{"compound": "bare Cu(111) versus AlN(0001), with NH₂ on three in four of the top Al atoms and NH₃ on the rest", "system": "initial uptake of HfCl4 after the inhibitor pyridine (100 Pa; a layer with a one-molecule gap in each cell wherever it stays), precursor pressure at the surface 10 Pa", "method": "transition-state theory on r2SCAN+rVV10 (no better than guessing on published processes)", "remark": "this method missed its lab check on sticking probabilities; first steps on ideal surfaces, not a film's selectivity; the limits are for a further step that takes 1 s or no time; this approach missed its lab check on selectivity; uptake on Cu(111) is rough", "lower limit of log10 of the uptake rate on Cu(111) over that on AlN (150 °C)": -7.9, "lower limit of log10 of the uptake rate on Cu(111) over that on AlN (250 °C)": -9.4, "lower limit of log10 of the uptake rate on Cu(111) over that on AlN (350 °C)": -7.0, "upper limit of log10 of the uptake rate on Cu(111) over that on AlN (150 °C)": 0.0, "upper limit of log10 of the uptake rate on Cu(111) over that on AlN (250 °C)": 0.0, "upper limit of log10 of the uptake rate on Cu(111) over that on AlN (350 °C)": 0.2}